First-principles data

Ca3Ga3NbSi2O14 [P321, #150]; r²SCAN; mean Bader basin volume V_Bader of Ca: 12.4 Å3; mean Bader basin volume V_Bader of Ga: 7.8 Å3; mean Bader basin volume V_Bader of Nb: 8.8 Å3; mean Bader basin volume V_Bader of Si: 2.9 Å3; mean Bader basin volume V_Bader of O: 14.8 Å3
thallium cerium selenide (TlCeSe2) [R-3m, #166]; r²SCAN+rVV10; bulk-to-shear modulus ratio: 1.90; longitudinal wave speed cL: 3.24 km/s; sound velocity vT (shear mode): 1.80 km/s; Debye velocity: 2.01 km/s; characteristic Debye temperature Θ: 190 K; minimal lattice thermal conductivity (k_min): 0.39 W m⁻¹ K⁻¹
Ti2V11 intermetallic [R-3m, #166]; r²SCAN; shortest V–V bond length: 2.40 Å; shortest Ti–Ti bond length: 2.81 Å
palladium gold antimonide (Pd3AuSb8) [R-3, #148]; r²SCAN; bare Drude plasma energy: 3.23 eV; smallest principal Drude plasma energy ħω_p: 3.17 eV; lowest plasmon energy: 15.84 eV; solar energy absorption of an opaque layer: 38 %; visible light transmission (VLT) through a 10 nm film: 12 %; hyperbolic spectral bandwidth Δ(ħω): 0.00 eV
C5H14Cl2N2O3Pt [P-1, #2]; HSE; theoretical Eg (direct): 4.07 eV; theoretical band-gap energy (incl. SOC): 3.82 eV; theoretical lowest direct energy gap with spin–orbit effects: 3.87 eV
cesium iron iridium oxide (CsFeIrO6) [P312, #149]; r²SCAN+U; per-atom electron population of the occupied Cs(5p) states: 6.0; occupied Cs 5p band centre relative to EF: -6.35 eV; per-atom electron population of the occupied Fe(3d) states: 5.6; occupied Fe 3d band centre relative to EF: -5.69 eV; per-atom electron population of the occupied Ir(5d) states: 5.7; occupied Ir 5d band centre relative to EF: -6.32 eV
lithium calcium bismuth antimonide (Li2Ca2BiSb) [P-6m2, #187]; r²SCAN+rVV10; conduction-band density-of-states effective mass: 1.3 m₀; NC (300 K): 3.7e+19 cm⁻³; E_CB2 − E_CB1: 0.88 eV; effective mass of holes: 0.20 m₀; mdh*: 0.29 m₀; NV (300 K): 3.9e+18 cm⁻³
La2MgPd5 intermetallic [I4mm, #107]; r²SCAN; Mg quadrupolar coupling constant CQ (absolute value): 9.25 MHz; highest Mg NQR frequency: 2.78 MHz
yttrium chloride (Y2Cl3) [C2/m, #12]; r²SCAN+rVV10; conduction-band density-of-states effective mass: 2.9 m₀; NC (300 K): 1.2e+20 cm⁻³; E_CB2 − E_CB1: 0.10 eV; effective mass of holes: 3.7 m₀; mdh*: 7.2 m₀; NV (300 K): 4.8e+20 cm⁻³
C8H5F3O2 [P21/c, #14]; HSE; theoretical Eg (direct): 4.53 eV; theoretical band-gap energy (incl. SOC): 4.46 eV
titanium palladium arsenide (Ti6PdAs2) [P-62m, #189]; r²SCAN; electric field gradient Vzz at As: 2.23 ×10²¹ V/m²; η of the EFG at As: 0.00; As quadrupolar coupling constant CQ (absolute value): 16.8 MHz; highest As NQR frequency: 8.39 MHz
CoSnTeO6 [P-31c, #163]; r²SCAN+U; mean Co spin moment together with the spin it induces in its surroundings: 3 Bohr magnetons